Calculated properties

Calculations on a shorted MIM capacitor with a wurtzite Zn0.67Mg0.33O(0001) dielectric and W(110) electrodes (8 cation planes thick, ordered alloy with zigzag chains of the minority cation, bcc W strained to the film, single domain) with r2SCAN+rVV10 (remark: not checked against measurements; the electrode is strained by up to 5.7%; an interface reacted; carriers spilled into the film in r2SCAN+rVV10, so barriers and fields reflect a pinned band edge, not the interface) yield a polarization along the film normal for the mid-film geometry at zero electric field, with respect to the layered hexagonal structure of 84.5 μC/cm2 and a mid-film electric displacement of 85.9 μC/cm2.